Computed values

(100) slab in vacuum with 8 cation layers cleaved from bulk rock-salt AlN (space group Fm-3m), 2×2 slab, coverage of 3 H$_2$O per 32 Å² on each face by LDA on r2SCAN+rVV10 geometries (remark: not checked against measurements) -> energy difference between the parent bulk and wurtzite (P63mc), parent minus wurtzite 188.1 meV per cation